When gas-phase ligand exchange between RuHCl(CO)3 and BH3 to form RuH2(CO)3 and BH2Cl is calculated with collision-limit rate theory on PBE0-D3(BJ)//ωB97X-D3(BJ) (remark: not checked against measurements; no saddle was found, and the real rate may be far lower; the pair may be trapped as a complex), the upper-bound log₁₀[k∞(100 °C)/(cm³ molec⁻¹ s⁻¹)] is -9.2, the upper-bound log₁₀[k∞(200 °C)/(cm³ molec⁻¹ s⁻¹)] is -9.2, the upper-bound log₁₀[k∞(300 °C)/(cm³ molec⁻¹ s⁻¹)] is -9.1 and the upper-bound log₁₀[k∞(400 °C)/(cm³ molec⁻¹ s⁻¹)] is -9.1.
When the O atom (of those within 4 Å) whose 1s level changes most at an O vacancy holding one H (charge -1; with two electrons trapped on metals) in a-In-Zn-O (cation ratio In:Zn = 1:2) is calculated with LAK ΔSCF on r2SCAN geometries (remark: not checked against measurements; a learned potential made the glass; without the cell's charged background, about 0.2 eV higher per unit of positive charge; most sites may ionize in a larger cell; some sites include a lasting rearrangement of the glass; most sites are probably less stable than at charge +1), the mean O 1s core-level binding-energy shift over the 3 sites bonded to 4 Zn (relative to the O mean in the defect-free film) is -0.15 eV.
We ran ωB97X-D3(BJ) on the gas-phase abstraction reaction of SiH(CH3)3 with CF3 to give SiH(CH2)(CH3)2 and CHF3 and found that its bond length r(C–H) (reactant 1, reacting bond) is 1.10 angstrom, its C–H Mayer bond order in the first reactant (reacting bond) is 0.93 and its Hirshfeld partial charge on C at the reaction center of the first reactant is -0.24 e.
We ran DD-r2SCAN on an O–vacancy defect pair (O_As–V_Ga) in zincblende GaAs (net spin 1 μB at charge -1 and 0 μB at charge -2) and found that its ΔQ (-1/-2) is 3.13 amu^½ Å and its maximum atomic displacement between charge states -1 and -2 is 0.21 angstrom.
When CH3C(CH2)(CH3)NH2/Co(0001) is calculated with optB88-vdW//rev-vdW-DF2 (remark: the same calculation in rev-vdW-DF2 missed its lab check), the energy of formation from CH4(g), NH3(g) and H2(g) is 2.12 eV.
When acidic Si–Ge hydrolysis (cluster: Si(GeH3)3-GeH3, model for: SiGe, etchant: aq. H3O⁺) (3 further explicit waters, etchant at 1 mol/L, direct path with no adduct) is calculated with PBE0-D3(BJ)/SMD//B3LYP-D4 (remark: this method missed its lab check; the change with temperature is unreliable; probably too high, as the hydronium must stay beside the bond; ωB97M-V's barriers for Ge and SiGe are far above those from measured etch rates), the per-bond log10 TST rate (rate in s⁻¹) for 1 M etchant at T = 80 °C is -17.5 and the per-bond log10 TST rate (rate in s⁻¹) for 1 M etchant at T = 160 °C is -13.7.
We ran optB86b-vdW on r2SCAN geometries on a Ga dopant on a Si site in TaSi2 in P6_222 (rich limits set by the pure elements or spontaneous vacancies, ignoring other compounds) (remark: not checked against measurements) and found that its solution energy of Ga under Ta-rich conditions, relative to bulk Ga is -0.35 eV and its solution energy of Ga under Si-rich conditions, relative to bulk Ga is 0.33 eV.
We ran r2SCAN-D4/SMD//B3LYP-D4 on the aqueous cleavage of the Si-O bond of Si-OH at a bridgehead of the cage Si(OSiH2O)3SiH (a cluster model of SiO2) by water (3 further explicit waters, in pure water, associative path) (remark: this method missed its lab check) and found that its ΔG of the reactant complex vs. separated reactants (25 °C) is 12.3 kJ/mol, its Gibbs free energy at 25 °C of adduct intermediate Int1 referenced to the infinitely separated reactants is 47.9 kJ/mol, its ΔG of the second intermediate vs. separated reactants (adduct, 25 °C) is 74.3 kJ/mol, its Int3 adduct free energy vs. free reactants (25 °C) is 45.0 kJ/mol, its TS4 Gibbs energy ΔG referenced to the separate reactants at 25 °C (Si–O bond rupture) is 49.7 kJ/mol and its ΔG(separated reactants → product complex) at 25 °C is 12.5 kJ/mol.
We ran rev-vdW-DF2 on the saddle-point configuration for an inward F hop at the Cu(111) surface (the most weakly bound atom of an adsorbed layer of 5.9 F atoms/nm² (3 per cell), with the others left on the surface, between its most stable site up to 2.15 Å deep and that 2.15 to 4.3 Å deep) (remark: the saddle leads to a state with a displaced host atom) and found that its F height above the topmost atoms of the clean surface is -2.31 angstrom, its nearest F–Cu separation is 2.00 angstrom, its distance d_F–F to the nearest neighbouring F of the overlayer is 4.07 angstrom and its QTAIM charge of F is -0.74 e.
When an O atom (bonded to 3 Ga; 2.31 Å from the defect) at an O vacancy holding one H (charge +1; as H on metal; the missing O was bonded to 3 Ga; nearest metals Ga at 1.9 Å, Ga at 2.2 Å, Ga at 2.6 Å, Ga at 2.7 Å and Ga at 2.9 Å) in amorphous Ga2O3 is calculated with LAK on r2SCAN geometries (remark: such values missed their lab check; a learned potential made the glass), the NQCC C_Q for ¹⁷O is 4.81 MHz.
We ran rev-vdW-DF2 on CHCHNH(a) → CHCHN(a) + H(a) on the Al-terminated (100) face of NiAl and found that its N-H separation at the saddle point for the dissociating bond is 1.51 angstrom, its transition-state imaginary-mode wavenumber with immobile slab atoms, sign dropped is 1548 cm⁻¹, its transition-state net Bader charge of the adsorbate is -2.38 e and its ZPE correction to Ea,fwd is -0.23 eV.
We ran rev-vdW-DF2 on an ordered monolayer of the sulfonic acid C6H6O3S (R-SO3H → RSO3* + H*, R = phenyl, H* on a surface anion) on bare monoclinic ZrO2(-111) substrate (remark: not checked against measurements; a small difference, which magnifies errors) and found that its ΔE_rxn per additional molecule for a coverage change from 2.25 to 4.51 nm⁻² (exothermic if negative) is -1.6 eV.
We ran RPBE at r2SCAN's lattice on a F–Ti defect pair (F_O–Ti_Hf) in HfSiO4 in I4_1/amd (charge 0, Cs symmetry, local vibrational mode: the only one, mainly a stretch of Si-F, in a phonon gap) (remark: its lab check passed, but had no case like this) and found that its ν_harm is 748 cm⁻¹.
We ran r2SCAN+rVV10 on the reaction N-H* + Al(OMe)3 → N-Al(OMe)2* + MeOH (first ligand exchange) on β-Si3N4(0001) with respective NH2 and NH surface densities of 6.0 and 6.0 nm⁻² (1.50 nm² cell) (remark: not checked against measurements) and found that its E_ads before reaction (negative = bound) is -2.14 eV, its energy of the separated products relative to the separated reactants is -0.84 eV, its E(separated products) − E(separated reactants) at the best site found is -1.32 eV, its ΔE_rxn from separated reactants to products still adsorbed on the surface is -1.40 eV and its energy change on desorption of the product molecule (adsorbed → gas) is 0.56 eV.
When Ge at the Σ5 (001) twist grain boundary in fcc Ir (one solute atom per 0.74 nm²) is calculated with RPBE (remark: the same calculation in r2SCAN missed its lab check), the ΔE_seg for the most stable segregation site, bulk Ir substitutional reference (negative = attractive) is -0.79 eV.
When a Zn atom (with a share of the trapped electrons; neighbours O at 2.01, 2.04 and 2.08 Å; nearest metal Zn at 2.50 Å; 1.87 Å from the defect) at an O vacancy with one H 3.9 Å away (charge -1; as H on metal; the missing O was bonded to 4 Zn; the metals nearest to the vacant site are Zn at 1.6 Å, Zn at 1.8 Å, Zn at 1.9 Å, Zn at 2.1 Å and Zn at 2.9 Å) in a-Ga-Zn-O (cation ratio Ga:Zn = 1:2) is calculated with r2SCAN meta-GGA (remark: a learned potential made the glass; it may ionize in a larger cell; metals trap two of the electrons, and in HSE06 such forms are almost never as stable as charge +1), the s-electron gain inside the atomic sphere vs. the same atom with no defect is 0.08.
When an O–Zr defect pair (O_N–Zr_Al) in 2H-AlN (charge -1, Cs symmetry) is calculated with HSE06 at r2SCAN's lattice, the mean separation of the defect's oxygen atom from 2 neighbouring aluminum atoms is 1.780 angstrom.
When wurtzite Zn0.67Mg0.33O:Al with 4.17% cation-site substitution and 2.08% of cation sites vacant for charge compensation (stress-free, one quasi-random Zn29Mg16Al2O48 cell, uniform polarization reversal through the layered hexagonal structure) is calculated with r2SCAN meta-GGA (remark: the same calculation in r2SCAN+rVV10 missed its lab check; real films switch at far lower fields), the intrinsic Ec from the steepest slope of the path (forward) is 13.0 MV/cm and the backward intrinsic coercive field (maximum-slope estimate from the switching path) is 11.2 MV/cm.
When the Mo interstitial in MgZnO2 in Pmc2_1 (an ordered alloy, in the growth that favours it most, with chemical potentials relative to the elements of -0.15 eV for Mo) is calculated with r2SCAN with HSE06 band edges (remark: a lower state may be missing; the host itself is unstable; the chemical potentials are unsure; the defect may not keep this charge in a larger cell; an unsure finite-size correction; not checked against measurements), the charge-state +6 formation energy (EF at the VB maximum) is -3.76 eV.
We ran DD-PBE0 + transition-state theory with r2SCAN prefactors on H interstitial in amorphous In-Sc-O (In:Sc = 5:1) (mean over sites) (remark: a learned potential made the glass; not checked against measurements; in r2SCAN it would probably ionise first at some sites) and found that its lg(k/s⁻¹) for the lowest-barrier H jump from metal to metal at 100 °C in charge state -1 is 2.5, its lg(k/s⁻¹) for the lowest-barrier H jump from metal to metal at 250 °C in charge state -1 is 5.5 and its lg(k/s⁻¹) for the lowest-barrier H jump from metal to metal at 400 °C in charge state -1 is 7.2.
When atomic N adsorbed on hydroxylated MgO(111), with 13.1 bridging OH per nm² (coverage 1.09 per nm²) is calculated with r2SCAN+rVV10 (remark: not checked against measurements; at best metastable, as a reacted form is lower in r2SCAN+rVV10), the E_slab+ads − E_slab − E_ads,free is -0.11 eV and the energy of adsorption from half an isolated N2 molecule is 4.68 eV.
When a C dopant on a N site in sinoite (Si2N2O) (net spin 1 μB at charge 0 and 0 μB at charge -1) is calculated with DD-r2SCAN, the ΔQ (0/-1) is 1.15 amu^½ Å and the maximum atomic displacement between charge states 0 and -1 is 0.11 angstrom.
When antipolar orthorhombic (Pbca) ZrO2 with Ga on 6.25% of the cation sites and compensating vacancies on 1.56% of the O sites (clamped to the polar phase's (001) plane at +1% biaxial strain, in its own lowest orientation, one quasi-random Zr30Ga2O63 cell) is calculated with DFT-LDA (remark: not checked against measurements), the shortest lattice parameter of the pseudocubic cell is 4.940 angstrom, the second-longest pseudocubic lattice parameter is 5.057 angstrom and the longest pseudocubic lattice parameter is 5.249 angstrom.
We ran HSE06 on r2SCAN+rVV10 geometries on Sc/P co-doped tetragonal Hf0.5Zr0.5O2 (P42/nmc) with 9.38% Sc and 9.38% P on the cation sites (stress-free, one quasi-random Hf13Zr13Sc3P3O64 cell) (remark: not checked against measurements; the tetragonal cell is distorted, and is tetragonal only on average) and found that its highest occupied level relative to that of the polar Pca2_1 phase, aligned at the anions is -0.30 eV and its conduction-band-minimum shift from the polar Pca21 phase's value, anion-aligned is -0.06 eV.
We ran r2SCAN meta-GGA on a substitutional Ta impurity in Mo in Im-3m (108-site supercell) and found that its partial charge on tantalum from Bader analysis is 0.60 e, its shortest tantalum-molybdenum distance is 2.75 angstrom, its distance of the tantalum atom from its nominal lattice position is 0.00 angstrom, its coordination number of Ta is 8, its defect relaxation volume is 2.0 Å3 and its hydrostatic component of the elastic dipole, Tr(P)/3 is 3.5 eV.
When the N interstitial in Ni2Al3 in P-3m1 (under 1 bar each of NH3 and H2, if no compound forms) is calculated with r2SCAN meta-GGA (remark: not checked against measurements; the lowest interstitial has a host atom off its site, which may take a high barrier to reach; in the undisturbed crystal it would dissolve less, bind to vacancies more strongly and perhaps move faster), the log₁₀ solubility of N (N/host atomic ratio) at 100 °C is -16.1, the log₁₀ solubility of N (N/host atomic ratio) at 400 °C is -8.1 and the log₁₀ solubility of N (N/host atomic ratio) at 800 °C is -4.1.
We ran HSE06 ΔSCF on r2SCAN+rVV10 geometries on an N atom (in C6H17N3Zr; bonded to 2 C and Zr; one of 2 alike) of the adsorbed product of the step O-Zr(NMe2)3* + O → O-Zr(NMe2)2(NMeCH2)* + OH (earlier: Zr(NMe2)4 binds at O-H and loses NMe2 as HNMe2) on (101) surface of α-cristobalite SiO2 with a single-silanol density of 4.9 nm⁻² (coverage 0.61 per nm²) (remark: its lab check passed, but had no case like this; the product may have lower forms) and found that its EB(N 1s) (adsorbate-free surface E_vac = 0, calibrated to one experimental line) is 402.74 eV.
We ran HSE06 hybrid DFT on a single Si vacancy in the near-interface region of HfSiO4 on (001)-oriented Si (8.6 Å into the Si from interface 1, the upper (001) face of Si against HfSiO4, at a site bonded to 4 Si, Fermi level at the VBM of Si, against Si) (remark: one site in one model; not checked against measurements) and found that its ΔEf, charge state +1 is 3.98 eV, its ΔEf, charge state 0 is 4.10 eV and its ΔEf, charge state -2 is 5.76 eV.
We ran ωB97X-V on the transition structure for formation of W(CH3)Br4 and Al(CH3)2Br via gas-phase ligand exchange of WBr5 with Al(CH3)3 (doublet path) and found that its imaginary frequency magnitude is 56 cm⁻¹, its Hirshfeld charge of the first reactant fragment is 0.25 e and its α minus β electron population on the first reactant's atoms is 0.99.
We ran r2SCAN meta-GGA on interstitial H in amorphous In-Si oxide (In:Si = 5:1) (charge +1, as a hydroxyl whose O is bonded to In at 2.12 Å, In at 2.17 Å, with the next O 1.77 Å from H) (remark: a learned potential made the glass; this method's wavenumbers just missed their lab check) and found that its ν_O-H (harmonic) is 3283 cm⁻¹, its d_O-H is 0.987 angstrom and its net atomic charge of H from Bader analysis is 0.60 e.
When an O atom (bonded to 1 In and 3 Zn; 3.52 Å from the defect) at an O vacancy (charge 0; the missing O was bonded to 2 In, 1 Ga and 1 Zn; nearest metals Zn at 1.7 Å, In at 2.1 Å, In at 2.1 Å, Ga at 2.5 Å and In at 3.3 Å) in amorphous mixed oxide of indium, gallium and zinc in the atomic proportions 1:2:1 is calculated with r2SCAN meta-GGA (remark: such values missed their lab check; a learned potential made the glass), the NQCC C_Q for ¹⁷O is 2.42 MHz and the quadrupolar asymmetry parameter ηQ is 0.85.
We ran LAK ΔSCF on r2SCAN geometries on a Zn atom (with a share of the trapped electrons; neighbours O at 1.92 and 2.06 Å; nearest metal Zn at 2.54 Å; 2.66 Å from the defect) at an O vacancy holding one H (charge -1; as H on metal; the missing O was bonded to 1 In and 3 Zn; nearest metals Zn at 2.2 Å, Zn at 2.2 Å, Zn at 2.2 Å, In at 2.3 Å and Zn at 2.7 Å) in a-In-Zn-O (cation ratio In:Zn = 1:1) (remark: not checked against measurements; a learned potential made the glass; it may ionize in a larger cell; metals trap two of the electrons, and in HSE06 such forms are almost never as stable as charge +1; without the cell's charged background, about 0.2 eV higher per unit of positive charge) and found that its Zn 2p chemical shift in binding energy, referenced to the average of all Zn sites in the defect-free film is 0.48 eV.